Calculated properties

At the r²SCAN+D3(BJ) level, Hf3S2Se3Te in P3m1 shows a theoretical E_gap of 0.0 eV. At the HSE06@PBE level, magnesium zinc cadmium oxide (MgZn4CdO6) in P3m1 (+0.8% biaxial strain in the (0001) plane) shows a theoretical E_gap of 1.9 eV. At the DFT (PBE) level, Mg3ZnO4 in C2/m (+1% biaxial strain in the (001) plane) shows a theoretical E_gap of 2.9 eV. At the HSE06@PBE level, LiNa7B4O10 in P1 (+2% biaxial strain in the (001) plane, other dimensions held) shows a theoretical E_gap of 5.2 eV. At the DFT (r2SCAN) level, hafnium niobium molybdenum carbide (HfNb3Mo2C3) in P3m1 shows a theoretical E_gap of 0.0 eV. According to DFT (PBEsol), Fe3CoPt3Ni5 in Pmm2 (+3% biaxial strain in the (001) plane) has a theoretical E_gap of 0.0 eV. According to LAK, hafnium titanium nitride (HfTi4N5) in Immm has a theoretical E_gap of 0.0 eV. According to GFN1-xTB (tight binding), Ge7Si5 in Cm (+3% shear strain between [001] and [010]) (remark: doubtful: the gap is so narrow that the bands may be crossed or inverted) has a theoretical E_gap of 0.1 eV. According to optB88-vdW, Ag2Ba2PAs in P-6m2 (remark: doubtful: the gap is so narrow that the bands may be crossed or inverted) has a theoretical E_gap of 0.1 eV. According to PBE+D3(BJ), calcium mercury copper oxide (Ca3HgCu2O6) in P2/m has a theoretical E_gap of 0.0 eV. At the hybrid DFT (HSE06) level, gallium aluminum arsenide (Ga2AlAs3) in P3m1 (+2% uniaxial strain along [11-20]) shows a theoretical E_gap of 1.4 eV. At the BLYP level, TaTi2IrO8 in Pmmm shows a theoretical E_gap of 0.0 eV.